Computed values

We ran r2SCAN on Fe₂GeS₄ (space group Pnma) and found that its E(lowest collinear) − E(spin spiral) is 0.0 meV per magnetic atom, its spin rotation per unit length along the spiral propagation direction is 0 ° per nm, its deviation from collinearity of the nearest mutually rotated spins in the spin spiral is 0.00 degrees and its fraction of the spin-twist energy cost canceled by competing exchange interactions is 45 %.